Computed values

a free-standing (001) film of 4 cation layers cut from tetragonal (P42/nmc) Hf0.5Zr0.5O2, indexed on a 3.6 × 3.6 × 5.2 Å cell, Hf and Zr in alternate planes, with 2 H2O taken up on each face per 26 Å² cell | r²SCAN+rVV10 (remark: not checked against measurements; the bare film is only metastable; it may have no barrier to the lower form; sensitive to the arrangement of H; only metastable) | IP − IP_bare (each from the bulk valence band edge and averaged over both faces): -2.34 eV
slab model of the orthorhombic Pca21 ZrO2 (101) surface (free-standing, 8 cation layers), polar axis c, with 1 × (Cl⁻ added on the positive face and H⁺ added on the negative face) per 37 Å² cell | r²SCAN+rVV10 (remark: not checked against measurements; the bare film is only metastable; sensitive to the arrangement of H) | IP − IP_bare (each from the bulk valence band edge and averaged over both faces): -0.07 eV